1. a-HfO$_{2}$ with a surface OH coverage of 6.7 per nm², reaction [C5H7O2]* + HfCpCl3 → Cl* + [C5H7O2]Hf(C5H5)Cl2* (HfCpCl3 = trichloro(cyclopentadienyl)hafnium) at a full inhibitor layer of acetylacetone (enol) (bound by Hacac + OH* → C5H7O2* + H2O; 3.3 per nm²), 1.19 nm² surface unit cell, gas-phase pressure of 10 Pa: transition-state theory on optB88-vdW//r2SCAN+rVV10 (remark: not checked against measurements; from a constrained structure, not a true saddle; one patch of a glass that a learned potential made; the true top may be higher; with estimated vibrations) Arrhenius activation energy of the surface reaction starting from the adsorbed state at 250 °C 1.35 eV, log10 k$_{fwd}$ (k$_{fwd}$ in s⁻¹, adsorbed reactant) at 250 °C -1.1, log₁₀ of the forward reaction rate per surface site (s⁻¹) at 250 °C, back reaction ignored -8.3
2. amorphous Al2O3 with 7.2 OH per nm², reaction O-H* + MoO2(acac)2 → O-MoO2(acac)* + Hacac (MoO2(acac)2 = bis(acetylacetonato)dioxomolybdenum) at a full inhibitor layer of acetylacetone (enol) (bound by Hacac + OH* → C5H7O2* + H2O; 3.6 per nm²), less one molecule per cell,, 1.11 nm² cell, gas at 10 Pa: transition-state theory on optB88-vdW//r2SCAN+rVV10 (remark: not checked against measurements; crowded by its periodic images; from a constrained structure, not a true saddle; one patch of a glass that a learned potential made; the inhibitors move aside, over an unknown barrier; the slab has a lower form; the top may be a constrained point on the way into the layer; with estimated vibrations) Arrhenius activation energy of the surface reaction starting from the adsorbed state at 250 °C 1.16 eV, log10 k$_{fwd}$ (k$_{fwd}$ in s⁻¹, adsorbed reactant) at 250 °C -1.2
3. TiN(111), with a full layer of O in the places of the next N, and H on one O in three, reaction Mo(PhEt)2 → MoC8H10(H)* + C8H10* (addition of the surface's O-H to its PhEt ligand and its Mo, with what it took from the surface in brackets, in which further bonds part too; Mo(PhEt)2 = bis(ethylbenzene)molybdenum), 1.62 nm² cell, gas at 10 Pa: transition-state theory on r2SCAN+rVV10 (remark: this method missed its lab check on sticking probabilities) Arrhenius activation energy of the surface reaction starting from the adsorbed state at 250 °C 1.94 eV, log10 of the pre-exponential factor for the reaction from the adsorbed state in s⁻¹ at 250 °C 13.4, log10 k$_{fwd}$ (k$_{fwd}$ in s⁻¹, adsorbed reactant) at 250 °C -5.3, base-10 logarithm of the reverse rate coefficient in s⁻¹ at 250 °C -6.2, log10 of the reaction probability at 250 °C -12.0
4. amorphous SiO2 with 4.1 OH per nm², reaction [C8H17O3P]H* + HfCl4 → [C8H17O3P]HfCl3* + HCl at a full inhibitor layer of octylphosphonic acid (bound by OctPO3H2 + OH* → PC8H18O3* + H2O; 4.1 per nm²), less one molecule per cell,, 1.45 nm² cell, gas at 10 Pa: transition-state theory on HSE06-D3(BJ)//r2SCAN+rVV10 (remark: not checked against measurements; a higher saddle may lie on the way; from a constrained structure, not a true saddle; one patch of a glass that a learned potential made; the products lie above the transition state; the reference layer relaxed to a lower form; the slab has a lower form; with estimated vibrations) Arrhenius activation energy of the surface reaction starting from the adsorbed state at 250 °C 0.43 eV, log10 k$_{fwd}$ (k$_{fwd}$ in s⁻¹, adsorbed reactant) at 250 °C 8.2, log10 of the reaction probability at 250 °C -2.2
5. bare Co(0001), reaction [C4H9O3P]H* + MoO2Cl2 → [C4H9O3P]MoOCl2(OH)* at a full inhibitor layer of butylphosphonic acid (bound by BuPO3H2 → PC4H10O3* + ½ H2; 5.4 per nm²), less one molecule per cell,, 1.47 nm² cell, gas at 10 Pa: transition-state theory on r2SCAN+rVV10 (remark: not checked against measurements; from a constrained structure, not a true saddle; the top may be a constrained point on the way into the layer; with estimated vibrations) Arrhenius activation energy of the surface reaction starting from the adsorbed state at 400 °C 0.62 eV, log10 of the pre-exponential factor for the reaction from the adsorbed state in s⁻¹ at 400 °C 12.2, log10 k$_{fwd}$ (k$_{fwd}$ in s⁻¹, adsorbed reactant) at 400 °C 7.5, base-10 logarithm of the reverse rate coefficient in s⁻¹ at 400 °C 1.6, log₁₀ of the forward reaction rate per surface site (s⁻¹) at 400 °C, back reaction ignored -1.0
6. amorphous Si$_{3}$N$_{4}$ film surface with NH$_{2}$ and NH site densities of 4.3 and 4.3 nm⁻², respectively, reaction [C2H4S2]H* + Ru(EtCp)2 → [C2H4S2]Ru(EtCp)* + EtCpH (Ru(EtCp)2 = bis(ethylcyclopentadienyl)ruthenium) at a full inhibitor layer of 1,2-ethanedithiol (bound by ethanedithiol + NH2* → C2H5S2* + NH3; 3.4 per nm²), less one molecule per cell,, 1.16 nm² surface unit cell, gas-phase pressure of 10 Pa: transition-state theory on r2SCAN+rVV10 (remark: not checked against measurements; a lower path may exist; its edge-sharing tetrahedra may be unusually reactive; one patch of a glass that a learned potential made; the reference layer relaxed to a lower form; the slab has a lower form; with estimated vibrations) Arrhenius activation energy of the surface reaction starting from the adsorbed state at 250 °C 1.59 eV, log10 of the pre-exponential factor for the reaction from the adsorbed state in s⁻¹ at 250 °C 13.8, log10 k$_{fwd}$ (k$_{fwd}$ in s⁻¹, adsorbed reactant) at 250 °C -1.4, base-10 logarithm of the reverse rate coefficient in s⁻¹ at 250 °C 3.8, log₁₀ of the forward reaction rate per surface site (s⁻¹) at 250 °C, back reaction ignored -8.6
7. clean Mo(110) surface, reaction MoCl5 → MoCl4* + Cl* at a full inhibitor layer of butyltrihydroxysilane (bound by Si(nBu)(OH)3 → SiC4H11O3* + ½ H2; 5.2 per nm²), less one molecule per cell,, 1.54 nm² surface unit cell, gas-phase pressure of 10 Pa: transition-state theory on r2SCAN+rVV10 (remark: not checked against measurements; each molecule is taken to wait as the bound ion; from a constrained structure, not a true saddle; the adsorbed precursor is ionized, so this holds only at about one per cell; the reference layer relaxed to a lower form; the top is only an upper limit; the top may be a constrained point on the way into the layer; with estimated vibrations) Arrhenius activation energy of the surface reaction starting from the adsorbed state at 400 °C 1.18 eV, log10 of the pre-exponential factor for the reaction from the adsorbed state in s⁻¹ at 400 °C 12.0, log10 k$_{fwd}$ (k$_{fwd}$ in s⁻¹, adsorbed reactant) at 400 °C 3.1, log₁₀ of the forward reaction rate per surface site (s⁻¹) at 400 °C, back reaction ignored 3.1
8. clean Cu(111) surface, reaction [C6H6N]* + HfCp2Me2 → Me* + [C6H6N]Hf(C5H5)2Me (HfCp2Me2 = bis(cyclopentadienyl)dimethylhafnium) at a full inhibitor layer of aniline (bound by aniline → C6H6N* + ½ H2; 5.4 per nm²), less one molecule per cell,, 1.48 nm² surface unit cell, gas-phase pressure of 10 Pa: transition-state theory on rev-vdW-DF2//r2SCAN+rVV10 (remark: not checked against measurements; a surface atom is drawn up, over an unknown barrier; an inhibitor lifts off the surface, over an unknown barrier; from a constrained structure, not a true saddle; with estimated vibrations) Arrhenius activation energy of the surface reaction starting from the adsorbed state at 250 °C 1.46 eV, log10 k$_{fwd}$ (k$_{fwd}$ in s⁻¹, adsorbed reactant) at 250 °C -2.1, base-10 logarithm of the reverse rate coefficient in s⁻¹ at 250 °C 5.5, log10 of the reaction probability at 250 °C -16.1
9. clean Ru(0001) surface, reaction [C2H3O2]* + HfCp2Me2 → Me* + [C2H3O2]Hf(C5H5)2Me* (HfCp2Me2 = bis(cyclopentadienyl)dimethylhafnium) at a full inhibitor layer of acetic acid (bound by AcOH → C2H3O2* + ½ H2; 7.6 per nm²), 1.57 nm² surface unit cell, gas-phase pressure of 10 Pa: transition-state theory on r2SCAN+rVV10 (remark: not checked against measurements; from a constrained structure, not a true saddle; with estimated vibrations) Arrhenius activation energy of the surface reaction starting from the adsorbed state at 250 °C 4.41 eV, log10 of the pre-exponential factor for the reaction from the adsorbed state in s⁻¹ at 250 °C 10.6, log10 k$_{fwd}$ (k$_{fwd}$ in s⁻¹, adsorbed reactant) at 250 °C -31.9, log10 of the reaction probability at 250 °C -46.3
10. hydroxylated wurtzite ZnO(0001), with 5.6 bridging OH per nm², reaction [C4H9S]* + Ru(EtCp)2 → EtCp* + [C4H9S]Ru(EtCp) (Ru(EtCp)2 = bis(ethylcyclopentadienyl)ruthenium) at a full inhibitor layer of butanethiol (bound by BuSH + OH* → C4H9S* + H2O; 5.5 per nm²), 1.44 nm² cell, gas at 10 Pa: transition-state theory on rev-vdW-DF2//r2SCAN+rVV10 (remark: not checked against measurements; from a constrained structure, not a true saddle; the polar slab has an unscreened field; with estimated vibrations) Arrhenius activation energy of the surface reaction starting from the adsorbed state at 250 °C 8.88 eV, log10 k$_{fwd}$ (k$_{fwd}$ in s⁻¹, adsorbed reactant) at 250 °C -71.9, log10 of the reaction probability at 250 °C -87.2
11. bare Pt(111), reaction Hf(NMe2)4 → C8H23HfN4* + H* (by C-H scission; Hf(NMe2)4 = tetrakis(dimethylamido)hafnium) at a full inhibitor layer of pyridine (bound by pyridine → C5H4N* + ½ H2; 4.2 per nm²), less one molecule per cell,, 1.67 nm² cell, gas at 10 Pa: transition-state theory on optB88-vdW//r2SCAN+rVV10 (remark: not checked against measurements; with estimated vibrations) Arrhenius activation energy of the surface reaction starting from the adsorbed state at 250 °C 0.98 eV, log10 k$_{fwd}$ (k$_{fwd}$ in s⁻¹, adsorbed reactant) at 250 °C -0.2, base-10 logarithm of the reverse rate coefficient in s⁻¹ at 250 °C 5.2, log10 of the reaction probability at 250 °C -10.0
12. clean W(110) surface, reaction Ta(NtBu)(NMe2)3 → C10H26N4Ta* + H* (by C-H scission; Ta(NtBu)(NMe2)3 = (tert-butylimido)tris(dimethylamido)tantalum) at a full inhibitor layer of aniline (bound by aniline → C6H6N* + ½ H2; 2.7 per nm²), less one molecule per cell,, 1.48 nm² surface unit cell, gas-phase pressure of 10 Pa: transition-state theory on r2SCAN+rVV10 (remark: not checked against measurements; its electronic state is in doubt; with estimated vibrations) Arrhenius activation energy of the surface reaction starting from the adsorbed state at 250 °C 0.44 eV, log10 of the pre-exponential factor for the reaction from the adsorbed state in s⁻¹ at 250 °C 9.1, log10 k$_{fwd}$ (k$_{fwd}$ in s⁻¹, adsorbed reactant) at 250 °C 4.9
13. amorphous WO3 with 4.1 OH per nm² (a model of tungsten's native oxide), carrying the product of O-H* + Ru(EtCp)(NC4H4) → O-Ru(EtCp)* + pyrrole, reaction Ru(EtCp)* + H2 → RuH* + EtCpH, 1.46 nm² surface unit cell, gas-phase pressure of 10 Pa: transition-state theory on rev-vdW-DF2//r2SCAN+rVV10 (remark: not checked against measurements; a lower path may exist; includes a rearrangement of the surface; one patch of a glass that a learned potential made; the reference surface relaxed to a lower form; with estimated vibrations) Arrhenius activation energy of the surface reaction starting from the adsorbed state at 250 °C 1.37 eV, log10 k$_{fwd}$ (k$_{fwd}$ in s⁻¹, adsorbed reactant) at 250 °C -0.1, log₁₀ of the forward reaction rate per surface site (s⁻¹) at 250 °C, back reaction ignored -7.1
14. amorphous MoO3 with 4.1 OH per nm² (a model of molybdenum's native oxide), reaction Ru(tmm)(CO)3 → Ru(tmm)(CO)2* + CO (Ru(tmm)(CO)3 = tricarbonyl(trimethylenemethane)ruthenium) at a full inhibitor layer of pyridine (bound by pyridine → C5H4N* + H*; 2.0 per nm²), 1.46 nm² cell, gas at 10 Pa: transition-state theory on r2SCAN+rVV10 (remark: not checked against measurements; a structure isn't fully relaxed; its electronic state is in doubt; one patch of a glass that a learned potential made; with estimated vibrations) Arrhenius activation energy of the surface reaction starting from the adsorbed state at 250 °C 1.78 eV, log10 of the pre-exponential factor for the reaction from the adsorbed state in s⁻¹ at 250 °C 14.0, log10 k$_{fwd}$ (k$_{fwd}$ in s⁻¹, adsorbed reactant) at 250 °C -3.1
15. bare W-terminated WC(0001), reaction HfCl4 → HfCl3* + Cl* at a full inhibitor layer of (dimethylamino)trimethylsilane (bound by SiMe3(NMe2) → SiC4H12N* + CH3*; 1.1 per nm²), 0.88 nm² surface unit cell, gas-phase pressure of 10 Pa: transition-state theory on rev-vdW-DF2//r2SCAN+rVV10 (remark: not checked against measurements; with estimated vibrations) Arrhenius activation energy of the surface reaction starting from the adsorbed state at 250 °C 0.13 eV, log10 k$_{fwd}$ (k$_{fwd}$ in s⁻¹, adsorbed reactant) at 250 °C 11.8, base-10 logarithm of the reverse rate coefficient in s⁻¹ at 250 °C 12.4, log₁₀ of the forward reaction rate per surface site (s⁻¹) at 250 °C, back reaction ignored 4.1
16. Si(100)-(2×1):OH,H (one pair per dimer, OH confined to one side of the dimer row), reaction O-H* + RuCp2 → O-Ru(C5H5)* + CpH (RuCp2 = bis(cyclopentadienyl)ruthenium), 1.18 nm² surface unit cell, gas-phase pressure of 10 Pa: transition-state theory on ωB97M-V//r2SCAN+rVV10 (remark: r2SCAN+rVV10 missed its lab check on sticking probabilities; with estimated vibrations) Arrhenius activation energy of the surface reaction starting from the adsorbed state at 250 °C 2.46 eV, log10 k$_{fwd}$ (k$_{fwd}$ in s⁻¹, adsorbed reactant) at 250 °C -11.4, base-10 logarithm of the reverse rate coefficient in s⁻¹ at 250 °C 3.9, log10 of the reaction probability at 250 °C -20.4